Calculated properties

## Sr2PtO4 in Cmmm, orthorhombic
PBEsol results
volume per atom: 16.6 Å³ per atom

## MgSc2Rh in P4/mmm, tetragonal
LDA results
volume per atom: 18.9 Å³ per atom

## ZrNb2Ti3Ge2Si in Amm2, orthorhombic, ε_biax = +2.4% in the (010) plane
r2SCAN results
volume per atom: 17.3 Å³ per atom

## RhCu3Al4 in P4/mmm, tetragonal
r2SCAN results
volume per atom: 13.0 Å³ per atom